{"formula": "the aqueous cleavage of the Si-N bond of Si(NHSiH3)2(NH2)-NH2 (a cluster model of silicon nitride) by HF with H3O⁺", "case": "3 further explicit waters, etchant at 1 mol/L, its parts already together, associative path", "xc": "B3LYP-D4/C-PCM", "remark": "this method missed its lab check; rough, as its top isn't a saddle; ωB97M-V's Si-N barriers are far below those from measured etch rates", "Gibbs energy change at 25 °C on going from the structure at the foot of the ωB97M-V barrier to the one at its top [kJ/mol]": 32.9}
{"formula": "c-Si", "case": "Pt on a lattice site paired with B on a lattice site (PtSi–BSi), charge +1, C3v symmetry, local vibrational mode: the only one, 2-fold degenerate", "xc": "HSE06 at r2SCAN's lattice", "harmonic mode frequency ω (64-site supercell, Brillouin zone sampled at one point) [1/cm]": 617}
{"formula": "the reaction CH3C(C)CHC(CH2)CH3* → CH3C(C)CHC(CH)CH3* + H* on Ru(0001)", "xc": "rev-vdW-DF2", "remark": "this method missed its lab check", "activation energy (Ea) relative to the adsorbed reactant state [eV]": 0.31}
{"formula": "Σ83 (119)[1-10] symmetric tilt grain boundary in diamond-cubic C", "xc": "HSE06", "remark": "not checked against measurements; a lower structure may exist; may not be converged", "work of separation into two free surfaces [J/m²]": 7.46}